First-principles data

A15 V3Ir (310); r²SCAN; E_surf: 3.26 J/m²
tetragonal Ag2BeSiSe4 (space group I-4, no. 82); r²SCAN; cell volume per atom: 22.3 Å³ per atom
tetragonal ZrWO4 (space group I41/amd, no. 141); HSE; theoretical minimum direct band gap: 2.76 eV; theoretical band gap with SOC: 2.66 eV
monoclinic Ge2SeS (space group P21/m, no. 11); r2SCAN+rVV10; E_f: -0.24 eV atom⁻¹
Ba3Ti2O7 (space group I4/mmm); r²SCAN; total magnetic moment per atom: 0.00 Bohr magnetons per atom
trigonal Sc3Co8Sn (space group P3m1, no. 156); r²SCAN (remark: not an altermagnet); current spin polarization P (maximized over direction): 0.00 %; max. AM spin splitting: 0.00 eV; average altermagnetic spin splitting: 0.000 eV
trigonal HoMgNi2As2 (space group P-3m1, no. 164), double counting: fixed, bands: r2scan, kelvin: 600; r2SCAN+DMFT at 600 K with a fixed double counting, paramagnetic (remark: 4f levels left out; 4f moments left out); E_g (DMFT, paramagnetic): 0.0 eV; mass renormalisation factor within DMFT: 1.30; γ_DMFT per f.u.: 8.8 mJ/(mol K²); maximum persistent local moment μ_loc (one Cartesian component, paramagnetic DMFT): 0.10 μB; maximum DMFT instantaneous local moment √⟨m_z²⟩: 0.92 μB
orthorhombic TlAgS (space group Pnma, no. 62); HSE06+D3; theoretical minimum direct band gap: 1.43 eV; theoretical band gap with SOC: 1.09 eV; crystal density: 8.90 g cm⁻³; formation energy ΔE_cp relative to the most competing phases: -9 meV per atom